{"compound": "the reaction Si(CH3)3(OH)* → Si(CH3)3* + OH* on Ru(0001)", "method": "harmonic transition-state theory on r2SCAN+rVV10//rev-vdW-DF2", "remark": "the same calculation in rev-vdW-DF2 missed its lab check on barriers", "log10 of the forward rate constant in s⁻¹ (200 °C)": 0.0, "log10 of the forward rate constant in s⁻¹ (300 °C)": 2.1, "log10 of the forward rate constant in s⁻¹ (400 °C)": 3.5, "log10 of the backward rate constant in s⁻¹ (300 °C, per site at unit coverages)": 2.0, "log10 of the reaction probability per collision from the gas (300 °C)": -5.1}